Computed values

r²SCAN+rVV10 predicts that FrLuTe4 in P4/nbm has an atomic volume of 36.7 Å^3/atom.
r2SCAN predicts that YRh<sub>2</sub>Sn in I4/mmm, No. 139 has a ρλ figure of merit along the worst transport axis of 44.1 ×10⁻¹⁶ Ω m².
r²SCAN shifted to the HSE06 gap gives Li<sub>3</sub>Tb<sub>2</sub>YS<sub>6</sub> in C2/m, No. 12 a long-wavelength refractive index of 2.32, an ion-clamped dielectric constant of 5.39, a refractive index at 589 nm of 2.44, an optical anisotropy Δn in the long-wavelength limit of 0.093, a birefringence at 589 nm of 0.114 and a constringence of 15.
r2SCAN predicts that Cu<sub>2</sub>ZnO<sub>4</sub> in I4<sub>1</sub>/amd, No. 141 has an energy above the convex hull of 36 meV per atom, a cohesion energy of 3.84 eV per atom and a calculated density of 5.57 g/cm3.
r²SCAN+rVV10 predicts that C<sub>14</sub>H<sub>10</sub>N<sub>4</sub> in P-1, No. 2 has a C<sub>11</sub> of 35.0 GPa, a C<sub>12</sub> of 8.3 GPa, a C<sub>13</sub> of 21.9 GPa, a C<sub>22</sub> of 19.4 GPa, a C<sub>23</sub> of 4.8 GPa and a C<sub>33</sub> of 73.6 GPa.
r²SCAN+U predicts that Ag2FeF5 in Immm has a bulk modulus of 66 GPa.
r2SCAN gives LaPd<sub>2</sub>GeP in I4mm, No. 107 a plasma energy ħω_p of 4.59 eV, a Fermi velocity v<sub>F</sub> (rms) of 6.28 ×10⁵ m/s, a product of resistivity and mean free path of 15.0 ×10⁻¹⁶ Ω m², a min. plasma freq. of 4.17 eV, a largest principal plasma frequency of 5.33 eV and a resistivity × MFP along the best axis of 11.9 ×10⁻¹⁶ Ω m².
r2SCAN gives HfV5Ga6 in Cmmm a gallium 4p occupation number per atom of 2.4 and a mean energy of the filled gallium 4p states measured from the Fermi level of -3.83 eV.
r2SCAN predicts that K<sub>2</sub>BaRhO<sub>4</sub> in I-4m2, No. 119 has an oxygen 2p occupation number per atom of 5.0 and an O 2p-band center vs. VBM (occupied states) of -2.14 eV.
r2SCAN predicts that Mg<sub>2</sub>Pt<sub>4</sub>Cu<sub>2</sub>B in I4/mmm, No. 139 has a platinum 5d occupation number per atom of 9.1, a mean energy of the filled platinum 5d states measured from the Fermi level of -3.93 eV, a copper 3d occupation number per atom of 9.7, a mean energy of the filled copper 3d states measured from the Fermi level of -3.17 eV, a boron 2p occupation number per atom of 2.8 and a mean energy of the filled boron 2p states measured from the Fermi level of -5.78 eV.
r2SCAN gives Mn<sub>4</sub>Pd<sub>15</sub>Au in P4/mmm, No. 123 a formation energy per atom of -0.31 eV per atom.
r2SCAN gives La<sub>6</sub>NiAg in I4/mmm, No. 139 a Bader partial charge averaged over La sites of 0.47 e, a Bader partial charge averaged over Ni sites of -1.47 e and a Bader partial charge averaged over Ag sites of -1.37 e.